DFT results

Compound, Symmetry, System, Method, Remark, Result
monoclinic ZrO2, P21/c, "Mg on Zr's site, net spin 1 μB at charge +1 and 0 μB at charge 0", HISS, the same atoms are lower as another defect; such values missed their lab check, "energy released on relaxing charge state +1 from the equilibrium geometry of charge state 0 to its own 1.37 eV; S (q = +1, from the q = 0 geometry) 30; effective harmonic phonon energy of the q = +1 potential energy curve in the +1/0 configuration coordinate diagram 41 meV; energy released on relaxing charge state 0 from the equilibrium geometry of charge state +1 to its own 1.68 eV; S (q = 0, from the q = +1 geometry) 33; effective harmonic phonon energy of the q = 0 potential energy curve in the +1/0 configuration coordinate diagram 47 meV"
IGZO, -, "O recoil, layered, Ga/Zn-ordered structure, axes b < a < c, bonded to 2 Ga and 2 Zn, 182-atom cell at 0 K, kicked about 3° off the line of one of its bonds, towards that neighbour, 3° from pointing at a bonded neighbour, 82° from the c axis, on a line that passes 0.1 Å from the Ga atom 1.9 Å ahead", r2SCAN molecular dynamics, -, peak kinetic energy of any non-PKA atom (11.9 eV recoil) 5.3 eV; peak kinetic energy of any non-PKA atom (14.3 eV recoil) 6.5 eV; peak kinetic energy of any non-PKA atom (17.2 eV recoil) 8.0 eV; peak kinetic energy of any non-PKA atom (20.6 eV recoil) 9.8 eV; peak kinetic energy of any non-PKA atom (24.8 eV recoil) 12.1 eV; peak kinetic energy of any non-PKA atom (29.7 eV recoil) 14.8 eV
wurtzite AlN, P63mc, "S on N's site next to a vacancy of Al, charge 0, spin 1, about Cs symmetry, nucleus: Al with 4 N at 1.88 to 1.89 Å, 1.88 Å from the atom with the most spin, mean of 2 alike", PBEsol on HSE06 geometries, -, ²⁷Al CQ 2.78 MHz; atomic spin population (Voronoi partitioning) 0.001 electrons
gas-phase ion-pair formation e⁻ + Co(CO)(NO)(thf) → Co(NO)(thf)⁻ (as loosely held pieces) + CO⁺ + e⁻, -, thf: tetrahydrofuran, r2SCAN-D4//ωB97X-D3(BJ), not checked against measurements, 0 K thermochemical limit for the reaction 15.80 eV
surface reaction RuO4_ads → RuO3_ads + O_ads on Ru(0001) with 5.9 × 10¹⁴ cm⁻² of preadsorbed CH3, -, slab cell with a surface area of 1.02 nm², harmonic transition-state theory on rev-vdW-DF2, "this method missed its lab check on clean surfaces' barriers; an adsorbed state may be short-lived; it may split as it lands; may be too fast, as any rise to the separated fragments isn't counted", log₁₀ of the forward rate constant kf (s⁻¹) at 200 °C 11.7; log₁₀ of the forward rate constant kf (s⁻¹) at 300 °C 11.9; log₁₀ of the forward rate constant kf (s⁻¹) at 400 °C 12.0
monoclinic gallium(III) oxide, -, "beryllium-on-gallium substitution adjacent to a calcium-on-gallium substitution, charge -1, spin 1/2, on the Ga site with 4 O at a mean 1.84 Å and the Ga site with 6 O at a mean 2.00 Å, about C1 symmetry, nucleus: Ca with 6 O at 2.15 to 2.35 Å, part of the defect, 2.33 Å from the atom with the most spin", HSE06 hybrid DFT, the isotropic part lacks core polarization, A_iso(⁴³Ca) 2.22 MHz; anisotropic ⁴³Ca hyperfine constant b (A∥ = a + 2b) -0.34 MHz
(101)-oriented α-cristobalite SiO2 with a single-silanol surface concentration of 4.9 × 10¹⁴ cm⁻², -, "surface O atom (bonded to Si, and to B of the adsorbate; 0.3 Å below the adsorbate-free surface's top heavy atom) beside the adsorbed product of the step O-H* + BBr3 → O-BBr2* + HBr, surface coverage 0.61 nm⁻²", PBEsol ΔSCF on r2SCAN+rVV10 geometries, "its lab check passed, but had no case like this; the product may have lower forms", "O 1s binding energy (referenced to the vacuum level of the adsorbate-free surface, calibrated to one measured line) 538.60 eV; O 1s CLS relative to the substrate component 0.66 eV"
adsorbate-free rutile-type SnO2(110), -, "ordered monolayer of the thiol C11H24OS (R-SH → RS* + H*, R = 11-hydroxyundecyl, H* on a surface anion), Γ = 3.11 molecules nm⁻², 2/cell", optB88-vdW on rev-vdW-DF2 geometries, not checked against measurements; sensitive to the slab's thickness, "per-molecule reaction energy ΔEr (from the uncoated surface and gaseous reactant, ΔEr < 0 favorable) -3.21 eV"
As interface diffusion at the Rh(111) ∥ α-Al2O3(0001) CSL interface (Al-terminated), -, "coincidence-site match of 3:1 surface cells, θ = 30°, Al2O3 strain -2.2%, -2.2%", DFT (PBEsol), the same calculation in r2SCAN missed its lab check; an idealized interface; the cell's two interfaces act on each other across the thin layer, "activation energy for diffusion along [-101] (including any defect formation energy) 1.74 eV; activation energy for diffusion along [1-21] (including any defect formation energy) 1.74 eV; activation energy difference relative to bulk diffusion, along the easiest direction -1.39 eV; difference between grain-boundary and bulk activation energies plus segregation energy (lowest-barrier direction) -1.97 eV"
bare β-Si3N4 (0001) surface, -, "Ta atom (bonded to 4 N and H, and to N of the surface) of intact adsorbed Ta(NtBu)(NEt2)3, surface coverage 0.67 nm⁻²", PBEsol ΔSCF on r2SCAN+rVV10 geometries, "not checked against measurements; the surface is metastable, as it has a lower form; less sure for a transition metal in a compound", core-level Ta 4f7/2 binding-energy shift (relative to Ta bonded to 4 N in gaseous Ta(NtBu)(NEt2)3) 1.75 eV
"Zr(NEtMe)4 adsorbed on hydroxylated wurtzite ZnO(0001), with 5.6 bridging OH per nm²", -, "intact molecule, surface coverage 0.69 nm^-2", r2SCAN+rVV10, "partly dissociated, with a bond stretched by over 18%; the slab has an unscreened polarization field; a bond of the surface opens", minimum Zr-O distance between adsorbate Zr and surface O 2.21 Å; minimum N-Zn distance between adsorbate N and surface Zn 2.03 Å; largest-magnitude change in Zr-N bond length on adsorption (signed) 0.374 Å; largest-magnitude change in C-N bond length on adsorption (signed) 0.021 Å; largest-magnitude change in C-H bond length on adsorption (signed) 0.017 Å
Ni(iPr-dad)2 adsorbed on Ni/Si-terminated NiSi(111) precovered with 3.9 Cl per nm², -, "1.54 nm² cell, iPr-dad: 1,4-diisopropyl-1,4-diazabutadiene", rev-vdW-DF2, "this method missed its lab check on clean surfaces; includes a transfer of charge that depends on the cell, and is probably overstated; the search may have missed a lower arrangement of the layer; it binds differently on the clean surface", adsorption energy difference from the bare surface (positive if weaker) 0.46 eV